Q: What does LAK on r2SCAN geometries give for an O atom (bonded to 1 In, 1 Ga and 2 Zn; 3.39 Å from the defect) at an O vacancy holding two H (charge +2; as one H on metal and a hydroxyl; the missing O was bonded to 1 In and 2 Ga; nearest metals Ga at 1.9 Å, Ga at 2.1 Å, In at 2.3 Å, Zn at 2.9 Å and Zn at 3.1 Å) in a-InGaZnO₄ (remark: such values missed their lab check; a learned potential made the glass; includes a lasting rearrangement of the glass)?
A: The quadrupole coupling C_Q of ¹⁷O is -1.67 MHz.

Task: estimate the r2SCAN on HSE06 geometries result for a F–N defect pair (Fᵢ–N(O)) in α-quartz silicon(IV) oxide (P3₂21) (charge +1, spin 1/2, about C1 symmetry, nucleus: O with 2 Si at 1.59 to 1.63 Å, 2.64 Å from the atom with the most spin) (remark: in a test radical the isotropic part was over 25% off the all-electron value).
Answer: isotropic ¹⁷O hyperfine coupling a -4.85 MHz and axial ¹⁷O hyperfine coupling b (A∥ = a + 2b) -3.11 MHz